Within DFT-r2SCAN, ScNdSb (I4/mmm) is found to have a mass density of 6.24 g/cm3, an energy above the convex hull of competing phases of -51 meV/atom and a density of states at the Fermi level of 0.88 per eV per atom.
Within DFT-r2SCAN, the (010) Rh2NiTe2 surface (Ibam) (non-spin-polarized) is found to have a WF of 4.5 eV.
tetraindium tritelluride (Pnnm) was studied in DFT-HSE06, where its computed energy band gap equals 0.5 eV. Experimentally, In4Te3 (Pnnm) has a band gap of 0.48 eV (In4Se3 type, orthorhombic, direct).
PdDy2Ge (P21/m) was studied in DFT-r2SCAN, where its mass density equals 9.21 g/cm3, its energy above the convex hull of competing phases equals 16 meV/atom and its density of states at the Fermi level equals 0.20 per eV per atom.
Within r²SCAN+rVV10, VBO4 (I-4) is found to have a ΔEf of -2.5 eV/atom.
Within G0W0 from r²SCAN (with r²SCAN's spin-orbit coupling added), Ba4Bi2O (I4mm) is found to have a computed direct bandgap Eg,dir (G0W0 with SOC) of 0.88 eV and a computed Eg,dir − Eg (G0W0+SOC) of 0.00 eV.
Within r²SCANh, Zn12Ge5O24C (P1) is found to have a computed smallest direct gap of 3.59 eV, a computed electronic band gap Eg with SOC included of 3.59 eV, a mass density of 4.80 g/cm3 and an energy above the convex hull of competing phases of 51 meV/atom.
Within r²SCAN+rVV10, Pd5S2 (C2/c) is found to have a ΔEf of -0.3 eV/atom.
RbZnBr3 (C2/c) was studied in r²SCAN+rVV10, where its net magnetization equals 0.0 Bohr magnetons per atom.
thallium bismuth disulfide (R-3m) was studied in r²SCAN+rVV10, where its ΔEf equals -0.5 eV/atom.
Within r²SCAN, against HSE06's band edges, Tl on Hg's site in AgHgPO4 (Fdd2) is found to have a donor level below the CBM of 0.84 eV, an acceptor ionization energy of 1.04 eV and a depth of the deepest CTL from the closest band edge of 0.84 eV.
F on Se's site in WSe2 (P63/mmc) was studied in the study of a defect in HSE06 (with r²SCAN+rVV10's lattice and size correction), where its EA − E_VBM of the defect (HSE06) equals 1.44 eV, its ionisation energy of the defect's deepest level with respect to the nearer band edge (HSE06) equals 0.74 eV and its EC − ED for F (HSE06) equals 0.78 eV.
Within r²SCAN+rVV10, averaged at 300 K, Ag2SiF6 (P-3m1) is found to have an avg. mh* of 6.14 m_e.
Within DFT-r2SCAN, Ti2Fe3Ir (P63/mmc) is found to have a mass density of 9.08 g/cm3, an energy above the convex hull of competing phases of 94 meV/atom, a cohesion energy of 5.43 eV/atom and a density of states at the Fermi level of 0.91 per eV per atom.
Zr5CuBi3 (P63/mcm) was studied in r²SCAN+rVV10, where its compression modulus equals 115 GPa.
ZnLi2Ge3 (P3m1) was studied in DFT-r2SCAN, where its net magnetization equals 0.0 Bohr magnetons per atom.
Within r²SCAN+rVV10, SnRhS (P21/c) is found to have a mass density of 7.58 g/cm3, an energy above the convex hull of competing phases of -14 meV/atom and a cohesion energy of 4.76 eV/atom.
Within DFT-r2SCAN, Ca2P2Se6 (P21/c) is found to have a ΔEf of -1.1 eV/atom.
Within DFT-r2SCAN, the (100) Tl2GeSe3 surface (P-1) is found to have a r²SCAN adsorption energy E_ads of molecularly adsorbed CH4 of -0.08 eV.
Within DFT-r2SCAN, Mg2Ag5Al (P4/mmm) is found to have a shear modulus μ of 29 GPa and a Young's modulus (Y) of 78 GPa.
Within DFT-r2SCAN, the neutral point defect V_O in Nb2LiO5 (Cmcm) is found to have a change in net magnetic moment per vacancy of 1.5 μ_B.
Within DFT-r2SCAN, NiBaO2 (Cmcm) is found to have a compression modulus of 85 GPa.
Within r²SCAN+rVV10, Pb2Na2S3 (P-3m1) is found to have a mean atomic volume of 25 Å3/atom.
Within DFT-r2SCAN, the (10-11) AlFe3Lu2 surface (R-3m) is found to have a WF of 3.0 eV.